Simulation summary

formula, symmetry, case, functional, remark, calculated smallest valence-to-conduction band gap at the same k-point [eV]
(001)-oriented KInS surface, "Cmcm, no. 63", t_film = 9.0 Å, HISS, -, 1.833
(11-20)-oriented BaPdO3 surface, "P63mc, no. 186", t_film = 8.5 Å, vdW-DF-cx, -, 1.272
RbNaMgO2, "C2/c, no. 15", -, HSE06 hybrid DFT, -, 4.223
SbSe, "C2/m, no. 12", "sheet, N = 2 layers", HSE06+D3(BJ), doubtful, 0.280